Computed values

## Si3GeN4O2 (space group P1)
PBEsol results
alloy formation enthalpy from the Cmc21 parent compounds Ge2N2O and Si2N2O: 1.684 meV/atom

## SiGe3N4O2 (space group P1)
PBE results
alloy formation enthalpy from the Cmc21 parent compounds Ge2N2O and Si2N2O: 2.425 meV/atom